Computed values

Task: estimate the BEEF-vdW result for Ca₂SeH₂ (No. 139) (in the unit cell of Sr₂SeH₂).
Answer: calculated minimum direct band gap 2.103 eV

Task: estimate the DFT-r2SCAN result for CuGeAs₂ (No. 122).
Answer: ΔHf -0.03 eV atom⁻¹

Task: estimate the DFT-HSE06 result for TiPt₅P (No. 123) (under +1.5% shear between [110] and [001]).
Answer: calculated bandgap energy 0.00 eV

Q: What does DFT-r2SCAN give for Cu₆InAl (No. 187)?
A: The room-temperature resistivity is 5.0 micro-ohm cm.